When a (101) slab of NiCoSi4 (P4/mmm, no. 123) (ISPIN = 1) is calculated with DFT-r2SCAN, the surface energy is 1.48 J/m2. When VLi2O3 (C2/m, no. 12) is calculated with r2SCAN+U, the bulk modulus is 116 GPa. When chalcopyrite CuBSe2 (temperature: 300) is calculated with DFT-r2SCAN, the lattice thermal conductivity along c at 300 K by the Boltzmann equation in r2SCAN is 7.99 W/(m K). When ScSiTe3 (R-3) is calculated with r2SCAN+rVV10, the energy of formation is -0.81 eV/atom. When TaSn2Pb4AsO13 (P21, no. 4) is calculated with DFT-HSE06, the computed band gap is 2.42 eV. When a (116) slab of chalcopyrite ZnGeSb2 (I-42d, no. 122) is calculated with r2SCAN+rVV10, the surface energy is 0.70 J/m2. We ran DFT-r2SCAN on a (021) slab of Ga6Lu7RbSi2O24 (C2, no. 5) (remark: perhaps lowered by a distortion) and found that its surface energy is 1.07 J/m2. We ran DFT-r2SCAN on TaMg2LiN3F (Amm2, no. 38) and found that its static permittivity is 43.6. When B2OS2 (Cmc21, no. 36) is calculated with DFT-HSE06, the computed band gap is 4.44 eV. When stannite ZnAg2SiSe4 (I-42m, no. 121) (temperature: 600, bands: hse06, carriers: holes, doping: 19) is calculated with strained cells' levels (r2SCAN, without spin-orbit coupling), the holes' deformation potential is 2.3 eV. We ran r2SCAN+DMFT at 600 K with no U on the anions and a fixed double counting on FeLiAs (I-4m2, no. 119) (double counting: fixed, bands: r2scan, kelvin: 600, wavelength: 5000) and found that its paramagnet's gap in DMFT's optics is 0.0 eV, its reflectance at 5000 nm by DMFT is 78 %, its absorption coefficient at 5000 nm by DMFT is 20.3 per μm, its weight of the conductivity under 0.5 eV by DMFT, as a share of the bands' is 47 %, its solar absorptance of a flat surface by DMFT is 51 % and its daylight transmittance of a metal's 10 nm film by DMFT is 48 %. We ran DFT-r2SCAN on Al2NiDy2Ca2Sr2O11 (C2/m, no. 12) and found that its energy of formation is -3.19 eV/atom.